Calculated properties

- h-BN, complex of B-site Al and B-site Al, at the measured lattice, charge +1, spin 1/2, about C2 symmetry, nucleus: B with 3 N at 1.42 to 1.47 Å, 2.88 Å from the atom with the most spin, mean of 2 alike: r2SCAN on HSE06 geometries ¹¹B quadrupolar coupling constant CQ 3.80 MHz, N↑ − N↓ in the atom's Voronoi cell 0.001 electrons